Computed values

We ran r²SCAN on r²SCAN+rVV10 geometries on a surface Ni atom (bonded to 6 Al and 3 Ni, and to 2 C of the adsorbate; level with the adsorbate-free surface's top heavy atom) beside intact adsorbed thiophene on bare NiAl(110) (coverage 1.08 per nm²) and found that its Ni Bader charge (ground state) is -1.19 e and its final-state Bader charge of Ni, including the core-hole charge is -0.58 e.
We ran r²SCAN on r²SCAN+rVV10 geometries on a surface Ni atom (bonded to 4 Si, and to Ga of the adsorbate; 0.1 Å above the adsorbate-free surface's top heavy atom) beside reacted GaEt3 (split into C2H5Ga (on Ni) and 2 × C2H5 (on Si)) on clean NiSi(010) slab (Miller indices referred to the Pnma cell with b shortest) (surface concentration Γ = 0.89 nm⁻²) (remark: the thin slab distorts; the surface is metastable, as it has a lower form; other products may be lower) and found that its Ni Bader charge (ground state) is -0.60 e and its final-state Bader charge of Ni, including the core-hole charge is -0.21 e.